DFT results

Compound & Space group & Case & Functional & Remark & Result \\
\hline
intermetallic TiNbCo$_5$Al & P4/mmm, no. 123 & titanium-site vanadium, 1 in 4 & DFT (r2SCAN) & - & lattice constant a 3.808 Å; lattice constant c 6.559 Å; mean distance from the doped site to its 12 nearest neighbours 2.512 Å; change in volume per atom -0.486 % \\
B19 TiAu & Pmma & Hf substituting for Ti, 1 in 16 & DFT (r2SCAN) & - & density of states within about 0.4 eV of the Fermi level 0.742 states/eV per atom; spin polarisation near the Fermi level 19.96 %; net spin moment of the cell 17.3 μB; largest spin moment on one atom 1.034 μB \\
SrMgPdSi$_2$ (strontium magnesium palladium silicide) & I$\bar{4}$m2, no. 119 & $\mathrm{Pt_{Pd}}$ defect, 1 in 5 & HSEsol & - & density of states within about 0.4 eV of the Fermi level 0.275 states/eV per atom \\
Sr$_2$PbGe$_2$ (strontium lead germanide) & Cmmm, no. 65 & $\mathrm{v_{Pb}}^{0}$ defect, 30-atom cell, from the pure elements & DFT (r2SCAN) & - & defect formation energy 1.0 eV \\
Rb2HgGeSe4 & I-4 & (100) surface, 7.7 Å film & hybrid DFT (HSE06) & - & surface energy 0.1 J/m² \\
(110)-oriented intermetallic Sc$_5$PtAu$_4$ surface & P4/mmm, no. 123 & 4.7 Å film & r²SCAN+SOC & doubtful & density of states within about 0.2 eV of the Fermi level 0.838 states/eV per atom \\
tetragonal silicon(IV) sulfide & - & $\mathrm{Ga_{Si}}$ defect, 1 in 8 & mBEEF & - & largest spin moment on one atom 0.099 μB \\
NiNbO4 & I41md & neutral O vacancy (next to 1 Nb and 2 Ni), 36-atom cell & DFT (r2SCAN) & - & net spin moment of the cell 8 μB; largest spin moment on one atom 1.425 μB \\
(010)-oriented Mg$_3$SSe$_2$ surface & Cc, no. 9 & 12.4 Å film & N12-SX & - & calculated band gap 4.0 eV \\
intermetallic Ti$_4$MnRh$_3$ & P4/mmm, no. 123 & - & hybrid DFT (HSE06) & doubtful: it includes the strain energy of another functional's geometry & energy of formation -0.6 eV per atom \\
intermetallic Pt$_5$Ag & Cmmm, no. 65 & - & PET-OMAD-S (machine-learned potential) & - & lowest optical phonon at the zone centre (negative if imaginary) 94.67 cm⁻¹ \\
intermetallic MnPt$_2$Ni$_9$ & P$\bar{3}$m1, no. 164 & - & DFT (PBEsol) & - & elastic constant C13 125.2 GPa; elastic constant C33 401.4 GPa; elastic constant C44 84.56 GPa; largest spin moment on one atom 3.380 μB; Poisson's ratio (Hill average) 0.304; longitudinal speed of sound in a polycrystal 5.485 km/s \\